DFT results

wurtzite Al0.67Sc0.33N doped with 8.33% B on the cation sites, σ = 0, single SQS configuration, Al28Sc16B4N48 / GGA-PBEsol (remark: not checked against measurements) / unit-cell parameter a 3.252 angstrom / lattice parameter c 4.894 angstrom
zb-Al0.83Sc0.17N:In with In on 8.33% of cation sites, σ = 0, single SQS configuration, Al36Sc8In4N48 / LDA (remark: not checked against measurements) / unit-cell parameter a 4.466 angstrom
8-formula-unit perovskite SrHfO3 cell containing 2 N in place of O and 1 vacant O site, most stable configuration found, fully relaxed, P1 symmetry, pseudocubic a ≤ b ≤ c / LDA (remark: not checked against measurements) / cell parameter a 4.029 angstrom / unit-cell edge length b 4.043 angstrom / c 4.066 angstrom / formula unit volume Vfu 66.22 Å³ / average cation–anion–cation bond angle between linked octahedra 156.8 ° / largest departure of a unit-cell angle from 90° 0.3 °
ScPd (Pm-3m) / RPBE / a-axis lattice constant 3.348 angstrom; vs experimental value: a = 3.282 Å (CsCl type)
layered hexagonal AlN co-doped with 8.33 cat% Zn and 8.33 cat% Zr, held flat, σ = 0, single SQS configuration, Al40Zn4Zr4N48 / LDA (remark: not checked against measurements) / unit-cell parameter a 3.321 angstrom / lattice parameter c 4.224 angstrom
C11b WSi2 / RPBE / a-axis lattice constant 3.243 angstrom / c 7.898 angstrom; vs experimental value: a = 3.214, c = 7.83 Å (C11b, single crystal, single-crystal X-ray diffraction)
Al0.75Sc0.25N in the flat-layer P6_3/mmc-type hexagonal structure (planarity imposed), 16.7% of cation sites occupied by La, epitaxially strained to the (0001) plane of the wurtzite phase at 0% biaxial strain, single Al28Sc12La8N48 SQS / r2SCAN+rVV10 (remark: not checked against measurements) / unit-cell parameter a 3.364 angstrom / lattice parameter c 4.958 angstrom
Ti (No. 194) / GGA-PBEsol (remark: in r2SCAN the structure is unstable, or nearly so, even before it's strained) / a-axis lattice constant 2.902 angstrom / c 4.590 angstrom
wurtzite AlN with 8.33% Ca and 8.33% Zr on the cation sublattice, (0001) film, in-plane biaxial strain +3%, a single quasi-random Al40Ca4Zr4N48 configuration / r2SCAN+rVV10 (remark: not checked against measurements) / unit-cell parameter a 3.303 angstrom / lattice parameter c 4.916 angstrom
polar orthorhombic ZrO2 (space group Pca2_1) with 6.25% of the cations replaced by Ba and 6.25% by W, σ = 0, single SQS configuration, Zr28Ba2W2O64 / r2SCAN+rVV10 (remark: not checked against measurements) / unit-cell parameter a 5.332 angstrom / cell parameter b 5.117 angstrom / lattice parameter c 5.145 angstrom
B2 PdAl (Pm-3m) / GGA-PBEsol / a-axis lattice constant 3.043 angstrom; vs experimental value: a = 3.03 Å (B2, phase stable above 700 C)
perovskite-phase PbTiO3, stress-free P4mm crystal, a ≤ b ≤ c along the pseudocubic cell edges / r2SCAN+rVV10 (remark: functionals give different forms of the perovskite cell) / cell parameter a 3.875 angstrom / unit-cell edge length b 3.875 angstrom / c 4.217 angstrom / formula unit volume Vfu 63.33 Å³
wurtzite GaN with Zn on 25% of the cation sites and Ti on 25% of the cation sites, stress-free, one quasi-random Ga24Zn12Ti12N48 cell / GGA-PBEsol (remark: not checked against measurements) / unit-cell parameter a 3.223 angstrom / lattice parameter c 5.186 angstrom
Si-doped polar orthorhombic HfO2 (Pca2₁) with Si on 6.25% of cation sites, (111) film, in-plane biaxial strain -1%, a single quasi-random Hf30Si2O64 configuration / r²SCAN (remark: not checked against measurements) / unit-cell parameter a 5.282 angstrom / cell parameter b 4.983 angstrom / lattice parameter c 5.026 angstrom
AlN in the flat-layer P6_3/mmc-type hexagonal structure (planarity imposed), 8.33% of cation sites occupied by In, epitaxially strained to the (0001) plane of the wurtzite phase at -2% biaxial strain, single Al44In4N48 SQS / LDA (remark: not checked against measurements) / unit-cell parameter a 3.059 angstrom / lattice parameter c 4.601 angstrom
layered hexagonal (held flat) GaN with Sc on 4.17% of the cation sites, stress-free, one quasi-random Ga46Sc2N48 cell / GGA-PBEsol / unit-cell parameter a 3.325 angstrom / lattice parameter c 4.696 angstrom